## monoclinic MgZn₂Cd₂O₅ in Cm
SevenNet-l3i5 (machine-learned potential) results
excess enthalpy over a mechanical mixture of Cm MgZn₄O₅ and Cm MgCd₄O₅: 10.72 meV per atom

## monoclinic MgZnCd₃O₅ in Cm
PBEsol results
excess enthalpy over a mechanical mixture of Cm MgZn₄O₅ and Cm MgCd₄O₅: 7.927 meV per atom